1. cubic In2O3, Zn_In–Mg_In center, charge -1, spin 1/2, on the In site with 6 O at a mean 2.18 Å and the In site with 6 O at a mean 2.19 Å, about C1 symmetry, nucleus: In with 6 O at 2.13 to 2.25 Å, 4.8 Å from the atom with the most spin: PBEsol on HSE06 geometries (remark: this charge is never the stable one; the isotropic part lacks core polarization) isotropic ¹¹⁵In hyperfine coupling a -37.6 MHz, axial ¹¹⁵In hyperfine coupling b (A∥ = a + 2b) 2.35 MHz